Calculated properties

DFT-r2SCAN predicts that Rh3Cu2Sb [P-3m1] has a quadrupole coupling size (Sb) of 31.8 MHz and a highest NQR line (Sb) of 9.54 MHz.

r²SCAN+rVV10 predicts that Cs2CuPS4 [Fddd] has a quadrupole coupling size (Cu) of 4.39 MHz, a highest NQR line (Cu) of 2.19 MHz, a field gradient Vzz (P) of 0.32 ×10²¹ V/m², a field gradient's asymmetry (P) of 0.41, a field gradient Vzz (S) of 18.0 ×10²¹ V/m² and a field gradient's asymmetry (S) of 0.24.

DFT-r2SCAN predicts that Sr2MnPt3Sn4 [P-4m2] has a quadrupole coupling size (Mn) of 2.31 MHz and a highest NQR line (Mn) of 0.692 MHz.

r²SCAN+rVV10 predicts that monoclinic GeAsSe [C2/m] has a quadrupole coupling size (As) of 88.0 MHz, a highest NQR line (As) of 45.5 MHz, a field gradient Vzz (Se) of -42.1 ×10²¹ V/m² and a field gradient's asymmetry (Se) of 0.36.

DFT-r2SCAN gives orthorhombic Al$_3$CoLa [Pnma] a quadrupole coupling size (Co) of 19.9 MHz and a highest NQR line (Co) of 3.87 MHz.

DFT-r2SCAN predicts that orthorhombic IrLaGe [Pnma] has a quadrupole coupling size (Ge) of 23.5 MHz and a highest NQR line (Ge) of 3.78 MHz.

DFT-r2SCAN predicts that rhombohedral InZr$_2$N [R$\bar{3}$m] has a quadrupole coupling size (In) of 497 MHz, a highest NQR line (In) of 82.8 MHz, a field gradient Vzz (N) of -0.05 ×10²¹ V/m², a field gradient's asymmetry (N) of 0.00, a quadrupole coupling size (N) of 0.023 MHz and a highest NQR line (N) of 0.017 MHz.

DFT-r2SCAN predicts that orthorhombic IrZr$_2$Sc [Immm] has a quadrupole coupling size (Zr) of 42.6 MHz and a highest NQR line (Zr) of 12.5 MHz.

DFT-r2SCAN predicts that orthorhombic Nb$_2$TiB$_4$ [Immm] has a quadrupole coupling size (Nb) of 26.3 MHz and a highest NQR line (Nb) of 4.29 MHz.

DFT-r2SCAN predicts that orthorhombic BaSbO$_4$B [Pnma] has a quadrupole coupling size (Sb) of 642 MHz, a highest NQR line (Sb) of 188 MHz, a field gradient Vzz (B) of 2.64 ×10²¹ V/m², a field gradient's asymmetry (B) of 0.00, a quadrupole coupling size (B) of 2.59 MHz and a highest NQR line (B) of 1.29 MHz.

DFT-r2SCAN gives orthorhombic AlGaHf [Imma] a quadrupole coupling size (Ga) of 12.8 MHz, a highest NQR line (Ga) of 6.59 MHz, a field gradient Vzz (Al) of 1.23 ×10²¹ V/m², a field gradient's asymmetry (Al) of 0.85, a quadrupole coupling size (Al) of 4.37 MHz and a highest NQR line (Al) of 1.18 MHz.

DFT-r2SCAN predicts that monoclinic HfSrSiO$_5$ [C2/c] has a quadrupole coupling size (Hf) of 3564 MHz, a highest NQR line (Hf) of 755 MHz, a field gradient Vzz (Si) of -0.73 ×10²¹ V/m² and a field gradient's asymmetry (Si) of 0.60.

DFT-r2SCAN predicts that monoclinic InNiCa [C2/m] has a quadrupole coupling size (Ni) of 12.5 MHz, a highest NQR line (Ni) of 6.24 MHz, a field gradient Vzz (In) of 9.67 ×10²¹ V/m², a field gradient's asymmetry (In) of 0.06, a quadrupole coupling size (In) of 180 MHz and a highest NQR line (In) of 30.1 MHz.

r²SCAN+rVV10 predicts that tetragonal InAu$_3$Ba$_2$Sb$_4$ [P$\bar{4}$m2] has a quadrupole coupling size (In) of 173 MHz and a highest NQR line (In) of 28.8 MHz.

DFT-r2SCAN predicts that orthorhombic Al$_3$Pd$_2$La [Cmcm] has a quadrupole coupling size (Pd) of 85.8 MHz and a highest NQR line (Pd) of 25.7 MHz.

DFT-r2SCAN predicts that tetragonal CuAu$_2$Ge [P4/mmm] has a quadrupole coupling size (Ge) of 22.7 MHz and a highest NQR line (Ge) of 3.78 MHz.

DFT-r2SCAN gives Al$_3$K$_4$Si$_3$O$_{12}$Cl sodalite a quadrupole coupling size (Al) of 1.15 MHz, a highest NQR line (Al) of 0.344 MHz, a field gradient Vzz (Si) of 0.20 ×10²¹ V/m², a field gradient's asymmetry (Si) of 0.00, a field gradient Vzz (O) of 6.66 ×10²¹ V/m² and a field gradient's asymmetry (O) of 0.09.

DFT-r2SCAN gives tetragonal RhMnTa$_2$ [P4/mmm] a quadrupole coupling size (Mn) of 14.1 MHz, a highest NQR line (Mn) of 4.24 MHz, a field gradient Vzz (Rh) of 0.78 ×10²¹ V/m² and a field gradient's asymmetry (Rh) of 0.00.

DFT-r2SCAN gives ZnAuO2 [R-3m] a quadrupole coupling size (O) of 4.98 MHz and a highest NQR line (O) of 1.49 MHz.

r²SCAN+U predicts that BiNiV2O8 [P-3m1] has a quadrupole coupling size (Ni) of 5.62 MHz, a highest NQR line (Ni) of 2.81 MHz, a field gradient Vzz (V) of 2.48 ×10²¹ V/m², a field gradient's asymmetry (V) of 0.00, a quadrupole coupling size (V) of 3.12 MHz and a highest NQR line (V) of 0.669 MHz.

DFT-r2SCAN gives monoclinic Al$_2$Rb$_2$P$_2$O [C2/m] a quadrupole coupling size (Al) of 4.87 MHz, a highest NQR line (Al) of 1.40 MHz, a field gradient Vzz (P) of -1.65 ×10²¹ V/m², a field gradient's asymmetry (P) of 0.89, a field gradient Vzz (O) of 4.75 ×10²¹ V/m² and a field gradient's asymmetry (O) of 0.43.

r²SCAN+rVV10 predicts that monoclinic C$_{12}$H$_{14}$N$_2$O$_2$S$_4$ [P2$_1$/c] has a quadrupole coupling size (N) of 3.07 MHz and a highest NQR line (N) of 2.41 MHz.

DFT-r2SCAN predicts that orthorhombic ordered Ta$_{0.5}$Nb$_{0.5}$WB$_2$ [Pmm2] has a quadrupole coupling size (Nb) of 7.75 MHz and a highest NQR line (Nb) of 1.19 MHz.

DFT-r2SCAN predicts that hexagonal ZnAuHf [P6$_3$/mmc] has a quadrupole coupling size (Zn) of 22.8 MHz and a highest NQR line (Zn) of 6.84 MHz.